| Compound | Symmetry | Theory | Imaginary part of the dielectric constant due to interband transitions at 0.5 eV | Imaginary part of the dielectric constant due to interband transitions at 0.75 eV | Imaginary part of the dielectric constant due to interband transitions at 1 eV | Imaginary part of the dielectric constant due to interband transitions at 1.25 eV | Imaginary part of the dielectric constant due to interband transitions at 1.5 eV | Imaginary part of the dielectric constant due to interband transitions at 2 eV |
|---|---|---|---|---|---|---|---|---|
| V5Mn3 | P4/mmm | r²SCAN | 65 | 53 | 50 | 33 | 32 | 26 |
| monoclinic Pd$_6$Au$_2$In | C2/m | r²SCAN | 98 | 60 | 46 | 33 | 26 | 18 |
| Ni2PtAl3 | P-3m1 | r²SCAN | 25 | 8.3 | 4.5 | 5.2 | 4.9 | 6.3 |
| hexagonal Ti$_3$FePd$_2$Al$_3$ | P$\bar{6}$2m | r²SCAN | 36 | 37 | 36 | 29 | 28 | 22 |